Computed values

r2SCAN predicts that a neutral S-on-Te antisite in Cd4S3Te [Pm] (32-atom cell, from the pure elements) has a formation energy of -0.72 eV.